NaZr₂BiTe₂ (R3̄m, no. 166), under 1.5 GPa pressure by rMS-RPBEl → average DOS within approximately ±0.2 eV of the Fermi level 0.373 states/eV per atom